At the PBE+D3 level, a sheet of germanium phosphide (C2/m) (1-layer) shows an electron effective mass of 0.26 m_e. At the r2SCAN meta-GGA level, Sn2SSe3 (P2_1/m) (remark: doubtful) shows an electron effective mass of 0.35 m_e. At the rev-vdW-DF2 level, AlGaYN3 (P2_1) shows an electron effective mass of 0.67 m_e. According to rev-vdW-DF2, ZrSi2N4 (P2_1/m) (remark: doubtful) has an electron effective mass of 1.55 m_e. At the r2SCAN meta-GGA level, In3Sc2YN6 (C2/m) (remark: doubtful) shows an electron effective mass of 0.22 m_e. According to LDA (VWN), a sheet of hexagonal molybdenum ditelluride (3 layers thick) has an electron effective mass of 0.54 m_e. According to optB88-vdW, Ti2ZrHfO8 (Pm) (remark: doubtful) has an electron effective mass of 1.67 m_e. According to DFT (PBEsol), KCsF2 (P4/mmm) has an electron effective mass of 0.47 m_e. According to DFT (PBEsol), LuInScAlO6 (R3) has an electron effective mass of 0.42 m_e. According to PBE+D3, Ca2BaF6 (Immm) has an electron effective mass of 0.53 m_e. According to DFT (PBE), InAl3Sb2As2 (Cmm2) has an electron effective mass of 0.06 m_e. At the r2SCAN meta-GGA level, a sheet of Hf3S5Se (R3) (1-layer) shows an electron effective mass of 0.43 m_e. At the r2SCAN meta-GGA level, a sheet of ZnSn3O4 shows an electron effective mass of 0.79 m_e. At the rev-vdW-DF2 level, a sheet of delta-gallium selenide (P6_3mc) (3 layers thick) shows an electron effective mass of 0.13 m_e. According to AM05, Zn3CdO4 (P-43m) has an electron effective mass of 0.10 m_e. According to DFT (PBEsol), ZnHgCd2S2Se2 (Aem2) has an electron effective mass of 0.05 m_e. According to PBE+D3, a sheet of GaInSeTe (P3m1) (1-layer) has an electron effective mass of 0.16 m_e. At the DFT (PBE) level, Ni4SiGeO8 (F-43m) shows an electron effective mass of 0.86 m_e. According to r2SCAN meta-GGA, ScLuLa2O6 (Pm) has an electron effective mass of 0.70 m_e. At the PBE+D3(BJ) level, Sb2S3 (R-3m) (remark: doubtful: the gap is so narrow that the bands may be inverted) shows an electron effective mass of 0.17 m_e. At the DFT (PBEsol) level, AlIn3O6 (Cm) shows an electron effective mass of 0.19 m_e. According to SCAN, YAl3P3N (Cm) has an electron effective mass of 0.48 m_e. According to r²SCAN+D3(BJ), bismuth telluroiodide (P3m1) has an electron effective mass of 0.34 m_e. At the PBE+D3(BJ) level, a sheet of WPBr (R3m) (1-layer) shows an electron effective mass of 1.40 m_e. At the DFT-LDA level, In2SiGeO7 (Imma) shows an electron effective mass of 0.21 m_e. At the DFT (PBEsol) level, Ba2WTeO8 (I-4) shows an electron effective mass of 0.92 m_e. At the RPBE level, Al2Ga3BAsSb5 (Cm) (remark: doubtful: the gap is so narrow that the bands may be inverted) shows an electron effective mass of 0.09 m_e. At the revPBE level, Sc2Li2Te3Se (R3m) shows an electron effective mass of 1.56 m_e. At the DFT-LDA level, a sheet of AuAsP2Se7 (C2) (1-layer) shows an electron effective mass of 0.24 m_e. According to PBEsol+D3, a sheet of In2SeS (P-3m1) (1-layer) has an electron effective mass of 0.21 m_e. At the r2SCAN meta-GGA level, Nb4Ta2O15 (Cm) (remark: doubtful) shows an electron effective mass of 1.31 m_e. According to DFT-LDA, GaAlPbO4 (Cc) has an electron effective mass of 1.04 m_e.